{"formula": "the reaction SiHI3* → SiI3* + H* on Si-terminated tetragonal MoSi2(112)", "xc": "RPBE//rev-vdW-DF2", "remark": "not checked against measurements; a pose with a barely broken bond is lower", "reaction energy relative to isolated adsorbed species, without coadsorbate interactions [eV]": -1.38}
{"formula": "amorphous La2Si2O7 network", "case": "reaction La-O + H2O → La-OH + H-O of one molecule with one La-O bond, at one 2.51 Å bond picked as typical, with the attacked La bonded to 7 O, and the leaving O to 1 Si and 2 La at angles of 97° and 136° to the bond", "xc": "r²SCAN+rVV10", "remark": "this method missed its lab check on reaction energies; a learned potential made the glass; other bonds change too; the search is unsure in glasses with a metal", "ΔrE relative to the infinitely separated molecule and glass, negative if exoergic [eV]": 0.12}
{"formula": "breakdown of CNCNC already adsorbed on nickel (111) into CNC* and CN*", "xc": "RPBE//rev-vdW-DF2", "remark": "not checked against measurements", "reaction energy relative to isolated adsorbed species, without coadsorbate interactions [eV]": -0.06}
{"formula": "clean Ru(0001) surface", "case": "reaction HfCl4 → HfCl3* + Cl* at a full inhibitor layer of butanoic acid (bound by nPrCOOH → C4H7O2* + ½ H2; 6.3 per nm²), less one molecule per cell,, 1.57 nm² cell", "xc": "r²SCAN+rVV10", "remark": "not checked against measurements; includes a rearrangement of the surface; the inhibitors move aside, over an unknown barrier", "ΔE, separated reactants → adsorbed products [eV]": -1.99}
{"formula": "amorphous SiO2 surface bearing 4.1 OH groups per nm²", "case": "reaction O-H* + Ru(acac)2(CO)2 → O-Ru(acac)(CO)2* + Hacac (Ru(acac)2(CO)2 = bis(acetylacetonato)dicarbonylruthenium) at a full inhibitor layer of bis(dimethylamino)dimethylsilane (bound by SiMe2(NMe2)2 + H* → SiC4H12N* + C2H7N; 2.1 per nm²), 1.45 nm² cell", "xc": "optB88-vdW//r²SCAN+rVV10", "remark": "not checked against measurements; one patch of a glass that a learned potential made; the slab has a lower form", "ΔE, separated reactants → adsorbed products [eV]": 0.12, "reaction energy between isolated reactants and isolated products [eV]": 1.41}
{"formula": "the reaction Rh(acac)(CO)* → Rh(CO)* + acac* on Rh(111)", "case": "acac: acetylacetonate", "xc": "optB88-vdW//rev-vdW-DF2", "remark": "this method puts whole depositions too far uphill", "reaction energy relative to isolated adsorbed species, without coadsorbate interactions [eV]": 0.56}
{"formula": "breakdown of MoO(C6H6) already adsorbed on molybdenum (111) into MoO* and C6H6*", "xc": "RPBE//rev-vdW-DF2", "remark": "this method puts whole depositions too far uphill", "reaction energy relative to isolated adsorbed species, without coadsorbate interactions [eV]": 0.22}
{"formula": "elementary step SiH2CH2CHCH2* + * → CH2CHCH2* + SiH2* on Si-terminated NiSi2(111)", "xc": "RPBE//rev-vdW-DF2", "remark": "not checked against measurements", "reaction energy relative to isolated adsorbed species, without coadsorbate interactions [eV]": 0.29}
{"formula": "the reaction BBB* → B2* + B* on Al-terminated Al3Ti(110)", "xc": "RPBE//rev-vdW-DF2", "remark": "not checked against measurements; the surface itself rearranges", "reaction energy relative to isolated adsorbed species, without coadsorbate interactions [eV]": 0.77}
{"formula": "the reaction Ir(acac)(CO)2* + H* → Ir(CO)2* + Hacac* on Ir(111)", "case": "Hacac: acetylacetone (enol), acac: acetylacetonate", "xc": "rev-vdW-DF2", "remark": "this method puts whole depositions too far uphill", "reaction energy relative to isolated adsorbed species, without coadsorbate interactions [eV]": 0.46}
{"formula": "GaN(0001) with co-adsorbed H on surrounding sites", "case": "reaction CH3* + H* → CH4(g) (recombinative desorption) at two neighbouring top atoms (Al-CH3 and Ga-H), H on three top atoms in four, 1.05 nm² cell", "xc": "RPBE//r²SCAN+rVV10", "remark": "not checked against measurements", "reaction energy ΔEr to the isolated products [eV]": 1.35}
{"formula": "elementary step SiI3N(CH3)2* + * → N(CH3)2* + SiI3* on Si-terminated NbSi2(10-12)", "xc": "rev-vdW-DF2", "remark": "not checked against measurements", "reaction energy relative to isolated adsorbed species, without coadsorbate interactions [eV]": -1.30}
{"formula": "amorphous HfO2 surface bearing 6.7 OH groups per nm²", "case": "reaction Ru(dmbd)(CO)3 → Ru(dmbd)(CO)2* + CO (Ru(dmbd)(CO)3 = tricarbonyl(2,3-dimethylbutadiene)ruthenium), 1.19 nm² cell", "xc": "ωB97M-V//r²SCAN+rVV10", "remark": "not checked against measurements; one patch of a glass that a learned potential made; other bonds change too", "ΔE, separated reactants → adsorbed products [eV]": -0.02, "reaction energy between isolated reactants and isolated products [eV]": 0.15, "desorption energy E_des of the gas-phase product [eV]": 0.17}
{"formula": "dissociation of SiI3N(C(CH3)(NCH(CH3)2))(CH(CH3)2)* into iPr-amd* and SiI3* on Si-terminated CoSi2(111)", "case": "iPr-amd: N,N'-diisopropylacetamidinate", "xc": "RPBE//rev-vdW-DF2", "remark": "not checked against measurements; a lower, chelated state may have been missed", "reaction energy relative to isolated adsorbed species, without coadsorbate interactions [eV]": -0.96}
{"formula": "amorphous silicon oxycarbide with 9% C and no H (modelled as Si42C10O64)", "case": "reaction Si-C + H2O → Si-OH + H-C of one molecule with one Si-C bond, at one 1.89 Å bond picked as typical, with the attacked Si bonded to 3 O and 1 C, and the leaving C to 4 Si at angles of 107°, 114° and 117° to the bond", "xc": "rev-vdW-DF2 on r²SCAN+rVV10 geometries", "remark": "the same calculation in r2SCAN+rVV10 missed its lab check on reaction energies; the glass is a bond-switching model", "ΔrE relative to the infinitely separated molecule and glass, negative if exoergic [eV]": 0.94}
{"formula": "elementary step Ta(NH2)(HI)(ad) → Ta(NH2)(ad) + HI(ad) on ε-TaN(10-11) terminated by N atoms", "xc": "optB88-vdW//rev-vdW-DF2", "remark": "this method puts whole depositions too far uphill", "reaction energy relative to isolated adsorbed species, without coadsorbate interactions [eV]": -0.17}